Q: What does MS1 give for Ni$_{2}$CuAl$_{3}$ (Cmmm) (at 20 GPa)?
A: The density of states within about 0.2 eV of the Fermi level is 0.235 states/eV per atom.

Q: What does optB88-vdW give for Re$_{3}$S$_{2}$SeTe$_{3}$ (Cm) (at 6 GPa)?
A: The density of states within about 0.2 eV of the Fermi level is 0.461 states/eV per atom.

Task: estimate the DFT (LDA) result for In$_{4}$NAs$_{3}$ (Amm2) (-2.25% biaxial strain in the (001) plane).
Answer: density of states within about 0.2 eV of the Fermi level 0.152 states/eV per atom

Task: estimate the DFT-HSE06 result for B19 TiPt (+2% biaxial strain in the (001) plane).
Answer: density of states within about 0.2 eV of the Fermi level 0.668 states/eV per atom, mean Fermi velocity 4.087 10⁵ m/s, energy relative to the unstrained cell 15.26 meV/atom and mean in-plane stress, positive in tension 7.417 GPa

Task: estimate the DFT-HSE06 result for NbGe (P6$_{3}$/mmc) (on the lattice of HfGe).
Answer: density of states within about 0.2 eV of the Fermi level 0.898 states/eV per atom and mean Fermi velocity 4.115 10⁵ m/s

Q: What does MS1 give for GaB$_{3}$As$_{3}$P (P3m1)?
A: The density of states within about 0.2 eV of the Fermi level is 0.091 states/eV per atom.

Q: What does DFT-r2SCAN give for Z-phase TaCrN (+0.75% biaxial strain in the (001) plane)?
A: The density of states within about 0.2 eV of the Fermi level is 0.356 states/eV per atom, the energy relative to the unstrained cell is 3.134 meV/atom and the mean in-plane stress, positive in tension is 5.857 GPa.

Q: What does DFT (LDA) give for Mg$_{4}$LaSi$_{3}$ (P4/mmm)?
A: The density of states within about 0.2 eV of the Fermi level is 0.296 states/eV per atom.

Task: estimate the DFT (LDA) result for VTi$_{2}$SiC$_{4}$ (P3m1) (-1% uniaxial strain along [11-20]).
Answer: density of states within about 0.2 eV of the Fermi level 0.371 states/eV per atom

Q: What does DFT (LDA) give for Ba$_{2}$SrNa (Pmmm)?
A: The density of states within about 0.2 eV of the Fermi level is 1.145 states/eV per atom and the mean Fermi velocity is 2.937 10⁵ m/s.

Q: What does HISS give for PtCd$_{3}$ (Pmmm)?
A: The density of states within about 0.2 eV of the Fermi level is 0.243 states/eV per atom and the mean Fermi velocity is 13.10 10⁵ m/s.

Q: What does r2SCAN-L give for SrLaAu2P2 (P-3m1) (-1.2% uniaxial strain along [11-20])?
A: The density of states within about 0.2 eV of the Fermi level is 0.362 states/eV per atom.

Task: estimate the optB86b-vdW result for TiPt$_{2}$Se$_{6}$ (P-3m1) (at 2 GPa).
Answer: density of states within about 0.2 eV of the Fermi level 0.280 states/eV per atom

Q: What does HSE12s give for Sc2PtAg (P4/mmm) (on the lattice of Sc2NiAg)?
A: The density of states within about 0.2 eV of the Fermi level is 0.504 states/eV per atom and the mean Fermi velocity is 6.733 10⁵ m/s.

Task: estimate the SCAN+rVV10 result for HfNb2Se6 (P-31m).
Answer: density of states within about 0.2 eV of the Fermi level 0.503 states/eV per atom

Task: estimate the DFT (LDA) result for ScZrCoZn (P4mm) (+4.5% shear strain between [001] and [100]).
Answer: density of states within about 0.2 eV of the Fermi level 0.990 states/eV per atom, mean Fermi velocity 2.545 10⁵ m/s and largest spin moment on one atom 0.000 μB